[PBEsol] ordered BeSnP₀.₅As₁.₅ in C2, (001) plane strained biaxially by +1.5%: elastic strain energy = 3.953 meV/atom, average in-plane normal stress (+ tensile, − compressive) = 1.951 GPa
[rVV10] Ta₃WSe₄Te₄ in P3m1: bulk elastic modulus = 40 GPa
[SevenNet-l3i5 (machine-learned potential)] Ni₂ZrSi₂ in I4/mmm, +2.4% biaxial strain in (001), no Poisson relaxation: elastic strain energy = 17.16 meV/atom, average in-plane normal stress (+ tensile, − compressive) = 7.732 GPa
[r2SCAN] Ti₃C₂ in P3̄m1: crystallographic density D_x = 4.612 g/cm³, nearest-neighbor distance averaged over all atoms = 2.097 Å, lattice constant a = 3.088 Å, lattice constant c = 7.308 Å, average distance from the Ti site to its first coordination shell = 2.136 Å
[MACE-MPA-0 (machine-learned potential)] Ge₃Si₆C in Cm, uniaxial strain ε = -1.5% along [001] (remark: without LO-TO splitting): highest optical phonon frequency at Γ = 488 1/cm
[r2SCAN+D3(BJ)] AuSeCl in P-1: E_form = -0.27 eV per atom
[r2SCAN] ZnCu₂Br₄ in I4̄2m (remark: without LO-TO splitting): highest optical phonon frequency at Γ = 206 1/cm
[HSE06] ZnCo₃ in P6̄m2: atomic volume = 12.2 Å³/atom
[PBEsol] CdCu₂GeTe₄ in I4̄2m, uniaxial strain ε = -1.6% along [001]: wavenumber of the lowest-lying optical phonon at the Brillouin zone centre (negative if imaginary) = 40.25 1/cm
[LDA] CdAuCuSiTe₄ in I4̄ (remark: doubtful: the gap is so narrow that the bands may be crossed or inverted): calculated minimum vertical band gap = 0.036 eV
[PBEsol] RhYTe in F4̄3m, (111) plane strained biaxially by -0.8%: calculated band gap = 0.36 eV
[r2SCAN+rVV10] L12 Ni₃Ge in Pm3̄m, uniaxial strain ε = +0.8% along [111]: atomic volume = 10.9 Å³/atom